Q: What does r²SCAN give for orthorhombic Al6Ba2O11 in Pnnm?
A: The band gap pressure coefficient is 48.7 meV/GPa, the calculated band gap volume deformation potential is -6.13 eV, the calculated derivative of the smallest direct gap with respect to ln V is -6.10 eV and the K is 126 GPa.